Simulation summary

Compound, Symmetry, System, Method, net spin magnetization summed over all N sites [electrons], net spin magnetization summed over all O sites [electrons], net spin magnetization summed over all Y sites [electrons]
cubic yttrium sesquioxide, Ia-3, "pair made of a substitutional N impurity at the O site and an O monovacancy (N(O)–V(O)), defect charge +2, electron spin 1/2, point symmetry ~C1", HSE06, 0.87, 0.09, 0.04